First-principles data

We ran r²SCAN+rVV10 on AlMn2Ni [Pmma, #51] and found that its formation energy per atom is -0.29 eV atom⁻¹.
When Ni4BP [Pmc21] is calculated with r2SCAN, the formation energy per atom is -0.40 eV atom⁻¹.
When AlCCo2Th2 [Immm, #71] is calculated with r2SCAN, the formation energy per atom is -0.31 eV atom⁻¹.
When Bi2Cl9Rb3 [P321, #150] is calculated with r²SCAN+rVV10, the formation energy per atom is -1.72 eV atom⁻¹.
We ran r2SCAN on Al7Be2Pt6 [R-3, #148] and found that its formation energy per atom is -0.96 eV atom⁻¹.
We ran r2SCAN on AgCrSe4Zr [Imma, #74] and found that its formation energy per atom is -0.99 eV atom⁻¹.
We ran optB86b-vdW on Br5PdY4 [C2/m, #12] and found that its formation energy per atom is -1.46 eV atom⁻¹.
When FeTa2 [Fddd, #70] is calculated with PBE, the formation energy per atom is -0.12 eV atom⁻¹.